DFT results

DFT-LDA predicts that a rhombohedral Li$_3$Ga$_2$(0001) slab in #166 (d$_{slab}$ = 18.4 Å) (remark: doubtful: it includes the strain energy of another functional's geometry) has an E$_{surf}$ of 2.1 J m⁻².